First-principles data

wurtzite AlN(10-10) slab (space group P6<sub>3</sub>mc), 16.2-Å-thick slab
functional: r²SCAN
surface energy σ: 2.42 J m-2

trigonal ordered Cd<sub>0.5</sub>Mg<sub>0.5</sub>Te(11-20) slab (space group P3m1), 7.0-Å-thick slab
functional: r²SCAN
remark: doubtful: it includes the strain energy of another functional's geometry
surface energy σ: 0.32 J m-2

orthorhombic Zn<sub>2</sub>CdMgO<sub>4</sub>(010) slab (space group Amm2), 8.0-Å-thick slab
functional: PBE
surface energy σ: 1.78 J m-2

tetragonal KH<sub>2</sub>N(100) slab (space group P4<sub>2</sub>/ncm), 5.0-Å-thick slab
functional: PBEsol
surface energy σ: 0.11 J m-2